{"formula": "Pb2CdSnSe4", "sg": "R3m", "case": "(11-20) surface, 8.4 Å film", "xc": "HSE12", "electron affinity [eV]": 3.3}
{"formula": "O5PV", "case": "neutral vanadium antisite on the P site in a sheet, cell size N_atoms = 28", "xc": "HSE12s", "electron affinity [eV]": 5.5}
{"formula": "BSe", "case": "free-standing 2D crystal", "xc": "HSEsol", "electron affinity [eV]": 2.5}
{"formula": "Se2V", "sg": "Cmce", "case": "free-standing 2D crystal, 1 monolayer", "xc": "rVV10", "electron affinity [eV]": 5.4}